First-principles data

InAl4Sb5 in Imm2
functional: PBEsol0
theoretical band gap: 2.18 eV

MgCd5S2Te4 in P3m1, at 6 GPa
functional: HSE06
theoretical band gap: 1.13 eV

Cs₂Li₄AsSb in Pmm2
functional: PBEsol+D3(BJ)+SOC
theoretical band gap: 0.85 eV

Cu₂ScAlO₄ in R3̄m, (2+2) SL
functional: HSE06
theoretical band gap: 3.38 eV

bismuthinite (bismuth sulfide), ε_[001] = -1.6%, uniaxial
functional: DD-RSH-CAM+SOC
theoretical band gap: 1.41 eV
experiment: unstrained Bi2S3 (Pnma): band gap 1.3 eV (298 K)

YAu₂Si₂ in I4/mmm, cell parameters taken from YCu₂Si₂
functional: HSE06
theoretical band gap: 0.00 eV

CaCdGa₃ in I4̄m2
functional: HSE12
theoretical band gap: 0.00 eV

HgMg₃Te₂Se₂ in Cmm2
functional: PBEsol+D3(BJ)
theoretical band gap: 0.97 eV

Sc2Ag3 in I4/mmm
functional: mBEEF
theoretical band gap: 0.00 eV

P₂S₃ (diphosphorus trisulfide) in P2₁/c, cell parameters taken from As₂S₃
functional: r²SCAN+D3(BJ)
theoretical band gap: 2.30 eV

Sn₂AsI in R3̄m
functional: LDA
theoretical band gap: 0.00 eV

KNaTl2Si2 in P4mm
functional: HSEsol
theoretical band gap: 0.00 eV